r2SCAN+rVV10 run on Pt4NiPd3Au4Ga4 (space group I4mm) (remark: doubtful: it includes the strain energy of another functional's geometry) finished: energy of mixing ΔE_mix (reference states: PtPdAuGa and PtNiAuGa, both in space group P4mm) = 10.43 meV/atom